monoclinic In3Ga4SbAs6 (Cm, no. 8), (001) in-plane biaxial strain of +2% by GFN1-xTB (tight binding) => energy relative to the unstrained structure 6.113 meV per atom, mean biaxial stress (tension positive) 1.942 GPa
tetragonal Fe2Co5Ni (I4/mmm, no. 139), uniaxial strain ∥ [001]: -3% by LDA => energy relative to the unstrained structure 4.444 meV per atom, uniaxial normal stress (compression negative) -4.535 GPa
21R-carborundum, ε = -3% along [1-100], all other strain components zero by Tersoff (force field) => energy relative to the unstrained structure 14.56 meV per atom, uniaxial normal stress (compression negative) -15.23 GPa
wolframite-type magnesium tungsten oxide, uniaxial strain ∥ [010]: -1.5% by TM => energy relative to the unstrained structure 1.449 meV per atom, uniaxial normal stress (compression negative) -2.622 GPa
tetragonal ordered HgSe0.2Te0.8 (I-4m2, no. 119), shear strain of +1.8% between the [001] and [110] directions by PBEsol => energy relative to the unstrained structure 0.655 meV per atom, τ_shear 0.352 GPa
hexagonal tungstic oxide (P6/mmm, no. 191), +2% biaxial strain in (11-20), no Poisson relaxation by LDA => energy relative to the unstrained structure 19.93 meV per atom, mean biaxial stress (tension positive) 10.42 GPa
orthorhombic HfNb2Pd15Si3 (Cmmm, no. 65), uniaxial strain ∥ [010]: -0.8% by PET-OMAD-S (machine-learned potential) => energy relative to the unstrained structure 0.738 meV per atom, uniaxial normal stress (compression negative) -1.957 GPa
Ag2Cu4Pt (Imm2), +1.2% uniaxial strain along [100] by PET-OMAD-S (machine-learned potential) => energy relative to the unstrained structure 0.679 meV per atom, uniaxial normal stress (compression negative) 1.335 GPa
scheelite-type barium molybdate(VI), (001) in-plane biaxial strain of -3% by r2SCAN => energy relative to the unstrained structure 11.34 meV per atom, mean biaxial stress (tension positive) -3.631 GPa
wurtzite InAs (P63mc), +3% uniaxial strain along [0001], other dimensions held by HSE06 (remark: doubtful: the result may have an error that comes from the set-up or the analysis) => energy relative to the unstrained structure 9.770 meV per atom, uniaxial normal stress (compression negative) 3.777 GPa
rhombohedral MgLa2SiO6 (R-3, no. 148), -3.6% biaxial strain in (0001), no Poisson relaxation by PET-OMat-S (machine-learned potential) => energy relative to the unstrained structure 39.22 meV per atom, mean biaxial stress (tension positive) -16.60 GPa
cubic Ag12In3Bi (Im-3m, no. 229), uniaxial strain ∥ [001]: -2.4% by PET-OMAD-S (machine-learned potential) => energy relative to the unstrained structure 0.994 meV per atom, uniaxial normal stress (compression negative) -0.651 GPa
tetragonal Ba2IrO4 (I4/mmm, no. 139), (001) in-plane biaxial strain of -1% by PET-OMat-S (machine-learned potential) => energy relative to the unstrained structure 2.486 meV per atom, mean biaxial stress (tension positive) -2.596 GPa
Bi5SbS4Te5 (P3m1), +2% biaxial strain in the (0001) plane, other dimensions held by r2SCAN+D3(BJ) => energy relative to the unstrained structure 7.479 meV per atom, mean biaxial stress (tension positive) 1.927 GPa
V11Co (Immm), -1.2% uniaxial strain along [001] by PET-OMat-S (machine-learned potential) => energy relative to the unstrained structure 0.350 meV per atom, uniaxial normal stress (compression negative) -0.712 GPa
tetragonal Cu8Ga (I4/mmm, no. 139), uniaxial strain ∥ [001]: +1% by GFN1-xTB (tight binding) => energy relative to the unstrained structure 0.090 meV per atom, uniaxial normal stress (compression negative) 0.378 GPa
monoclinic Hf2SnSe6 (C2/m, no. 12), shear strain of +3.6% between the [010] and [100] directions by rev-vdW-DF2 => energy relative to the unstrained structure 2.066 meV per atom, τ_shear 0.700 GPa
monoclinic CrPd2 (P2_1/m, no. 11), (001) in-plane biaxial strain of -2.4% by PET-OMat-S (machine-learned potential) => energy relative to the unstrained structure 10.55 meV per atom, mean biaxial stress (tension positive) -5.043 GPa
trigonal ordered Mg0.5Zn0.5O (P3m1, no. 156), uniaxial strain ∥ [11-20]: +3% by PET-OMAD-S (machine-learned potential) => energy relative to the unstrained structure 3.633 meV per atom, uniaxial normal stress (compression negative) 3.273 GPa
trigonal ordered HgBeSe0.5Te1.5 (P3m1, no. 156), (10-10) in-plane biaxial strain of +1.6% by PBEsol => energy relative to the unstrained structure 3.895 meV per atom, mean biaxial stress (tension positive) 1.483 GPa
orthorhombic Rb2CuPo2 (Ibam, no. 72), (001) in-plane biaxial strain of +0.5% by PET-MAD-S 1.6 (machine-learned potential) => energy relative to the unstrained structure 0.174 meV per atom, mean biaxial stress (tension positive) 0.147 GPa
tetragonal Zr8V (I4/mmm, no. 139), +3% biaxial strain in (001), no Poisson relaxation by PET-OMat-S (machine-learned potential) => energy relative to the unstrained structure 20.75 meV per atom, mean biaxial stress (tension positive) 4.868 GPa
monoclinic ordered Ga0.4Al0.6As0.2Sb0.8 (Cm, no. 8), uniaxial strain ∥ [010]: -2% by PET-OMat-S (machine-learned potential) => energy relative to the unstrained structure 2.876 meV per atom, uniaxial normal stress (compression negative) -1.594 GPa
trigonal ScGaAl2O6 (P-3m1, no. 164), uniaxial strain ∥ [0001]: +1.5% by r2SCAN => energy relative to the unstrained structure 1.839 meV per atom, uniaxial normal stress (compression negative) 4.341 GPa